Simulation summary

the gas-phase silylation reaction WO2Cl2 + Si2H6 → WO2(SiH3)Cl + SiH3Cl was studied in ωB97M-V//ωB97X-D3(BJ) (remark: not checked against measurements), where its heat of reaction ΔH at 298 K equals 20.2 kJ mol⁻¹, its Gibbs free energy of reaction at 100 °C and 1 bar equals 15.4 kJ mol⁻¹, its Gibbs free energy of reaction at 200 °C and 1 bar equals 14.5 kJ mol⁻¹, its Gibbs free energy of reaction at 300 °C and 1 bar equals 13.7 kJ mol⁻¹ and its Gibbs free energy of reaction at 400 °C and 1 bar equals 13.0 kJ mol⁻¹.
nonstoichiometric wurtzite-type ZnO in which 4.17% of the oxygen positions are left empty and uncompensated (stress-free, Zn48O46 cell, single domain) was studied in PBEsol (remark: not checked against measurements), where its piezoelectric stress coefficient e33 equals 1.17 C m⁻², its piezoelectric stress coefficient e31 equals -0.55 C m⁻², its piezoelectric stress coefficient e15 equals -0.42 C m⁻² and its effective piezoelectric stress coefficient e31,f of a clamped film equals -1.12 C m⁻².
the fourth transition state in the aqueous oxidation of the Ge-Si bond of Ge(SiH3)(OH)2-SiH3 (a cluster model of SiGe) by H2O2 with F⁻ (3 further explicit waters, etchant at 1 mol/L, its parts already together, multistep oxidation; at this point: Ge-O forms, O-O breaks and 2 H transfers) was studied in B3LYP-D4/C-PCM, where its d(Ge–Si) for the bond to the leaving group equals 2.997 Å, its abs(ν_imag) equals 334 cm-1, its forming Ge–O bond distance equals 2.525 Å and its ∠(forming bond, bond to LG) equals 35 °.
Within LDA, monoclinic (P21/c) HfO2 with Ti on 3.12% of the cation sites (stress-free, one quasi-random Hf31TiO64 cell) (remark: not checked against measurements) is found to have a ΔE vs. Pca2_1 of -51.7 meV per formula unit.
Within PBEsol on r²SCAN geometries, the extrinsic stacking fault (ESF) on (0001) in hexagonal Ru [P63/mmc] (remark: not checked against measurements) is found to have a fault energy per unit area of 1006 mJ/m².
Al migration by the vacancy mechanism in NiSi [Pnma] (on Si's site, paired with a vacancy of Si, axes b < a < c) was studied in PBEsol on r²SCAN geometries (remark: not checked against measurements), where its solute–vacancy binding enthalpy at 0 K (positive when the pair is bound) equals -0.04 eV.
Within LAK on r²SCAN geometries, a Ga atom (bonded to 5 O; to 4 O without the defect; 3.81 Å from the defect) at an O vacancy (charge 0; the missing O was bonded to 2 Ga; nearest metals Ga at 1.3 Å, Ga at 1.6 Å, Ga at 3.0 Å, Ga at 3.5 Å and Ga at 3.7 Å) in amorphous Ga2O3 (remark: such values missed their lab check; a learned potential made the glass; includes a lasting rearrangement of the glass) is found to have a quadrupole interaction constant C_Q of the ⁷¹Ga nucleus of 23.7 MHz.
P on Sc's site in L12 Al3Sc [Pm-3m] was studied in RPBE (remark: not checked against measurements), where its lowest principal value of the force dipole tensor (positive when it dilates the crystal) equals -0.3 eV, its median of the three elastic dipole tensor eigenvalues (positive when the crystal tends to expand) equals 3.5 eV and its largest principal value of the elastic dipole tensor (positive for lattice expansion) equals 3.5 eV.
A recoiling O atom in Al2O3 (corundum structure, bonded to 4 Al, 190-atom cell at 0 K, kicked about 3° off [0001], 49° from pointing at a bonded neighbour, on a line that passes 0.3 Å from the O atom 4.3 Å ahead) was studied in r²SCAN molecular dynamics (remark: this method missed its lab check in oxides), where its minimum recoil energy to leave any persistent lattice defect equals 34.2 eV and its TDE for Frenkel pair production (PKA or any other atom) equals 34.2 eV.
the gas-phase dissociation Co(MeCp)(CO)2⁻ → Co(CO)2 + MeCp⁻ was studied in ωB97M-V//ωB97X-D3(BJ) (remark: not checked against measurements; the double hybrid and the other functionals disagree; spin-contaminated), where its reaction energy for dissociation at 0 K equals 2.20 eV.
the reaction Ta(CH3)Cl4* + H* → TaCl4* + CH4* on Al-terminated Al3Ta(110) was studied in r²SCAN+rVV10//rev-vdW-DF2 (remark: this method puts whole depositions too far uphill; the program warned about an electronic state), where its reaction energy relative to isolated adsorbed species, without coadsorbate interactions equals -1.30 eV.
A C atom (bonded to 3 H and C) of intact adsorbed EtSH on hydroxylated monoclinic HfO2(-111), with 2.3 terminal OH and 2.3 bridging OH per nm² (coverage 0.76 per nm²) was studied in PBEsol ΔSCF on r²SCAN+rVV10 geometries (remark: its lab check passed, but had no case like this), where its C 1s binding energy (referenced to the vacuum level of the adsorbate-free surface, calibrated to one measured line) equals 290.12 eV.
the gas-phase reaction AlMeCl2(OMe2) → AlMeCl2 + Me2O was studied in a collision-limit estimate on CCSD(T)//PBE0-D3(BJ) (remark: not checked against measurements), where its upper-bound log10 k(p→∞) at 200 °C, with k in s⁻¹ equals 5.0, its upper-bound log10 k(p→∞) at 300 °C, with k in s⁻¹ equals 7.2 and its upper-bound log10 k(p→∞) at 400 °C, with k in s⁻¹ equals 8.8.
CF2O adsorbed on the Ir (211) facet was studied in detailed balance with unit sticking on optB88-vdW//rev-vdW-DF2 (remark: the same calculation in rev-vdW-DF2 missed its lab check on binding energies), where its log10 of the desorption rate constant in s⁻¹ at 200 °C equals 5.4, its log10 of the desorption rate constant in s⁻¹ at 300 °C equals 7.4 and its log10 of the desorption rate constant in s⁻¹ at 400 °C equals 8.7.
The reaction N-WF5* + NH3 → N-WF4(NH2)* + HF (co-reactant's ligand exchange; following N-H* + WF6 → N-WF5* + HF; the grafted W is bonded to one N of the surface; one surface proton has also moved) on β-Si3N4(0001) surface with 6.0 NH2/nm² and 6.0 NH/nm² (1.50 nm² cell) was studied in ωB97M-V//r²SCAN+rVV10 (remark: not checked against measurements), where its adsorption energy before reaction (negative if bound) equals -0.49 eV, its overall reaction energy, from separated reactants to separated products equals 0.63 eV, its energy of reaction from isolated reactants to isolated products, at the best site identified equals 0.53 eV, its ΔE_rxn from the separated reactants to the adsorbed products, prior to desorption equals 0.11 eV and its energy cost of desorbing the gaseous product from the surface equals 0.51 eV.
Within PBEsol on HSE06 geometries, a Fe substitutional on Ga in GaN (charge -1, spin 2, about Cs symmetry, nucleus: Fe with 4 N at 2.03 to 2.06 Å, part of the defect and with the most spin) (remark: not a gapped ground state in this method) is found to have a ∫(ρ↑ − ρ↓) dV over the atom's Voronoi cell of 3.420 electrons.
antipolar orthorhombic (Pbca) HfO2 with Sc on 18.8% of the cation sites and compensating vacancies on 4.69% of the O sites (stress-free, one quasi-random Hf26Sc6O61 cell) was studied in PBEsol (remark: not checked against measurements; the polar phase is strongly distorted; a more distorted form of the stress-free polar phase is lower), where its ΔE vs. Pca2_1 equals -9.1 meV per formula unit.
Within ωB97M-V//ωB97X-D3(BJ), gaseous SnH3(SiMe3) (name: trihydrido(trimethylsilyl)tin) (remark: the ion is at best metastable) is found to have a proportion of Sn 5p character in the extra electron's orbital in the optimised anion structure of 26 %, a proportion of H 1s character in the extra electron's orbital in the optimised anion structure of 21 %, a proportion of Si 3p character in the extra electron's orbital in the optimised anion structure of 18 %, a proportion of Sn 5s character in the extra electron's orbital in the optimised anion structure of 12 %, a proportion of Si 3s character in the extra electron's orbital in the optimised anion structure of 10 % and a weight of the relaxed anion's excess-electron orbital outside the span of the occupied free-atom shells of 7 %.
Within r2SCAN, one F atom captured by the Co monovacancy in cubic CoSi [P213] (F next to 1 Si) is found to have a net Bader charge of fluorine of -0.96 e and a QTAIM atomic basin volume of F of 8.8 Å3.
Within ωB97M-V/SMD//B3LYP-D4, hydrolytic cleavage of the silicon–oxygen bond of the SiO2 model compound Si(OH)F2-OSi(OH)3 facilitated by aqueous H3PO4 (3 further explicit waters, etchant at 1 mol/L, associative path) (remark: this method missed its lab check; in ωB97M-V/SMD it lies below a neighboring minimum, so is no barrier from that side) is found to have a relative Gibbs energy of the third transition state (hydrogen transfer, 25 °C, separated reactants = 0) of 44.1 kJ mol⁻¹.
Within optB88-vdW//rev-vdW-DF2, the reaction SiHCl3* → SiHCl2* + Cl* on Mo(111) (remark: the same calculation in rev-vdW-DF2 missed its lab check; it probably has a faster way to split; the saddle is mainly another motion than the bond's breaking) is found to have an Ea from the adsorbed reactant of 0.18 eV and an Ea,app (from the gas-phase reactant) of -0.59 eV.
a dangling O bond (O bonded to only one Hf) near the amorphous HfO2/single-layer WSe2 interface (1.3 Å into the amorphous HfO2 from interface 1) was studied in HSE06+D3(BJ) (remark: one site in one model; this method missed its lab check), where its a_iso (17O, atom with the most spin, q = 0) equals -32.6 MHz.
The reaction Zr* + 4 F* + 2 HCl(g) → Zr vacancy + ZrF2Cl2(g) + 2 HF(g) at a top Zr atom (originally bonded to already come out onto the surface, 6.4 Å from its site, and has 6 F) on fluorinated monoclinic ZrO2(-111), with 18.0 F per nm² (in a rebuilt form of the surface, 1.33 nm² cell) was studied in rev-vdW-DF2//r²SCAN+rVV10 (remark: r2SCAN+rVV10 missed its lab check on which materials etch; the surface has many rebuilt forms, and lower ones may exist; the surface is metastable, as it has a lower form), where its overall reaction energy, normalized per atom removed equals 2.47 eV.
Within PBE0-D3(BJ), the gas-phase reaction Al(NH2)(NMe2)2 → Al(NMe2)2 + NH2 (remark: not checked against measurements) is found to have a bond dissociation enthalpy, ΔH_298 of 427.8 kJ mol⁻¹ and a ΔS of reaction at T = 298 K and p = 1 bar of 162 J/(mol K).
The band of the symmetric Si-C stretch of CH3 bonded to Si (mixed with the motion of the slab's own bonds; one mode per cell) at the reacting site after the step O-H* + SiMe3(OEt) → O-SiMe3* + EtOH on a-SiO2 (4.1 OH/nm²) (1.5 nm² cell) was studied in r²SCAN+rVV10 (remark: one small patch, and a learned potential made the glass; the product may have lower forms; less sure, as it couples to atoms that were held), where its relative contribution of the named vibration to the band equals 48 %.
Within PBEsol, Ti-doped tetragonal ZrO2 (P42/nmc) with 6.25% of the cation sites substituted (clamped to the polar phase's (111) plane at +1% biaxial strain, in its own lowest orientation, one quasi-random Zr30Ti2O64 cell) (remark: the same calculation in r2SCAN+rVV10 missed its lab check) is found to have an energy relative to the polar orthorhombic Pca2_1 film of 15.9 meV per formula unit.
Within r²SCAN+rVV10, a surface Ta atom (bonded to H and 10 Ta, and to O of the adsorbate; level with the adsorbate-free surface's top heavy atom) beside reacted MeOH (split into CH3O (on Ta) and H (on Ta)) on adsorbate-free Ta(110) (coverage 0.81 per nm²) (remark: other products may be lower) is found to have a Ta-H bond distance of 2.01 Å, a minimum Ta–Ta bond length of 2.79 Å, a largest bond length d(Ta–Ta) of 3.29 Å and a surface–adsorbate Ta–O bond length of 2.20 Å.
Within PBEsol, a Co monomer on Rh(100) (remark: the same calculation in r2SCAN+rVV10 missed its lab check on barriers) is found to have a surface migration energy by the hopping mechanism, easiest direction of 0.891 eV and an E_exch, barrier for swapping with a top-layer atom of 1.232 eV.
Within harmonic transition-state theory on rev-vdW-DF2, the reaction Ti(NH2)I2* → TiI2* + NH2* on N/Ti-terminated TiN(100) (remark: this method missed its lab check on barriers) is found to have a log₁₀ of the forward rate constant kf (s⁻¹) at 200 °C of -2.2, a log₁₀ of the forward rate constant kf (s⁻¹) at 300 °C of 0.4, a log₁₀ of the forward rate constant kf (s⁻¹) at 400 °C of 2.3 and a log10 of the reverse rate constant in s⁻¹ at 300 °C, per site at unit coverages of 10.9.
the aqueous-phase reaction of HF2⁻ with Si(OH)3-SiH3 (Si cluster model) that breaks the Si-Si bond (2 further explicit waters, etchant at 1 mol/L, associative path) was studied in LC-ωPBE-D3(BJ)/SMD//B3LYP-D4 (remark: this method missed its lab check), where its maximum Gibbs energy rise from the reactants or any minimum to a later transition state at 25 °C equals 73.5 kJ mol⁻¹ and its log10 of the reaction rate per bond in 1/s from the Eyring equation at 25 °C with 1 M etchant equals -0.1.
Interstitial C in RhAl [Pm-3m] (most stable site, C next to 2 Al and 4 Rh, C taken from CH4 with release of H2) was studied in r²SCAN+rVV10 on rescaled r²SCAN geometries (remark: not checked against measurements), where its E_sol (no ZPE) equals 5.77 eV and its solution energy including r2SCAN zero-point energy equals 5.22 eV.
Substitutional Ni in Si (charge -2, spin 1, about C3v symmetry, nucleus: Ni with 4 Si at 2.25 to 2.26 Å, part of the defect and with the most spin) was studied in HSE06 (remark: transition-metal guests' couplings missed their lab check; much of the isotropic part may be the PAW potential's error; the orbital term is left out, and may be large), where its principal component of A(⁶¹Ni) with the smallest absolute value equals 8.70 MHz, its intermediate-magnitude principal value of the ⁶¹Ni hyperfine tensor equals 8.70 MHz, its largest-magnitude principal value of the ⁶¹Ni hyperfine tensor equals 46.8 MHz and its core-polarization contribution to the ⁶¹Ni isotropic hyperfine coupling constant equals 41.3 MHz.